DFT results

crystal	symmetry	method	remark	energy above the hull (EAH) [meV/atom]	mass density [g/cc]
Nd2GeB2O8	No. 60	r²SCAN	4f levels left out	0.0	5.79